A neutral In-on-Al antisite in In2AlSb2As in P3m1 (24-atom cell) was studied in DFT (PBE), where its computed E_LUMO − E_HOMO equals 0.000 eV.

The point defect Al_Si (site 1 of 8) in SnSi2 in P3m1, No. 156 (Al doping level: 4.17%) was studied in DFT (PBEsol), where its computed E_LUMO − E_HOMO equals 0.000 eV.

Within DFT-LDA, In2PAs in P-4m2, No. 115 is found to have a computed E_LUMO − E_HOMO of 0.099 eV.

WMo3S4Te4 in P3m1, No. 156 was studied in rev-vdW-DF2, where its computed E_LUMO − E_HOMO equals 0.000 eV.